MgHgZn2Te4 (space group P-4m2); SevenNet-l3i5 (machine-learned potential); wavenumber of the lowest-lying optical phonon at the Brillouin zone centre (negative if imaginary): 27.85 cm⁻¹
MgLaCuP₂ (space group P3m1); GGA-PBEsol; ΔHf: -0.92 eV per atom
BaAuGe₃ (space group I4mm); vdW-DF3-opt2; calculated energy band gap: 0.00 eV
BeZnTe₂ (space group R3m), (0001)-plane biaxial strain: +2.4%; r²SCAN0; calculated energy band gap: 3.62 eV
MgZn₂F₆ (space group P3̄1m); GGA-PBEsol; static dielectric constant κ: 7.2
Sr₃OS₂ (space group P3̄m1); r²SCAN; ΔHf: -2.55 eV per atom
HfSnO₄ (space group Pmmm); GGA-PBEsol; mean atomic volume: 12.3 Å³ per atom
ordered K₀.₂Na₀.₈Br (space group R3̄m); PET-MAD-S 1.6 (machine-learned potential); ΔHf: -1.94 eV per atom